DFT results

optPBE-vdW run on NaN3 (I4/mcm, No. 140) finished: electron effective mass = 1.02 m_e
HISS run on Co2TaAl3 (Cmmm, No. 65) finished: calculated band gap = 0.00 eV